Computed values

Hf4 S1 Se6 Te1 in P3m1 was studied in r²SCAN+D3(BJ), where its lattice parameter along the a axis equals 3.759 Å and its length of lattice vector c equals 25.01 Å.

Within r²SCAN, a Ni-for-Au substitution in Au1 Ba2 in P-3m1 (1 of 9 replaced) is found to have an energy of substitution of 1.97 eV.

Within PBEsol, a neutral Ge antisite on the In site in Ge2 In1 Sr5 in Fmmm (32-atom cell, chemical potentials of the pure elements) is found to have a formation enthalpy of -0.45 eV.

Within PBEsol, the (100) surface of GdAu2Si2 in I4/mmm (4.2 Å film) is found to have an average nearest-neighbor distance ⟨dNN⟩ of 2.582 Å, a film thickness measured between the outermost atomic centers of 2.280 Å and a closest atom–atom distance of 2.478 Å.

Within PET-MAD-S 1.6 (machine-learned potential), a neutral missing Si atom (site 2 of 3) in C1 Ge5 Si6 in P1 (36-atom cell, chemical potentials of the pure elements) is found to have a formation enthalpy of 2.35 eV.

A neutral As antisite on the Ni site in As2 Ni4 Sb1 Sr1 in P4/mmm (32-atom cell, chemical potentials of the pure elements) was studied in MACE-MPA-0 (machine-learned potential), where its formation enthalpy equals 1.12 eV.

Within LDA, a Ba-for-Y substitution in H6 Rh1 Y1 in R-3m (1 of 4 replaced) (remark: doubtful: it includes the strain energy of another functional's geometry) is found to have an energy of substitution of 2.31 eV.

Within PBEsol, a Co9 Nb2 Ta1(0001) slab in R-3m (6.2 Å thick film) is found to have an average nearest-neighbor distance ⟨dNN⟩ of 2.499 Å, a film thickness measured between the outermost atomic centers of 4.062 Å and a closest atom–atom distance of 2.495 Å.